DFT results

When chalcopyrite CdSnP2 [I-42d] (temperature: 300, mass of: Sn, mass: 72.6) is calculated with Boltzmann equation in r²SCAN, with Sn's mass set to 72.6, the average lattice thermal conductivity at 300 K (BTE, r2SCAN) with the atomic mass of one element changed is 13.30 W/m·K, the r2SCAN Boltzmann-transport lattice thermal conductivity κ_l along the best-conducting direction at 300 K after mass substitution on one element is 13.36 W/m·K, the r2SCAN BTE phonon thermal conductivity κ_ph in the direction of poorest heat conduction at 300 K, with one element assigned a different mass is 13.27 W/m·K, the ratio of maximum to minimum directional lattice thermal conductivity at 300 K from the Boltzmann transport equation with r2SCAN and an altered atomic mass for one element is 1.01, the κ_lat (avg., isotopically pure, 300 K, r2SCAN-BTE, mass of one element modified) is 13.73 W/m·K and the mean relative phonon linewidth at 300 K (BTE, r2SCAN, one element's mass changed) is 0.60 %.

When the (112) surface of YIr2B2C [I4/mmm] is calculated with DFT-r2SCAN, the E_surf is 1.70 J/m^2.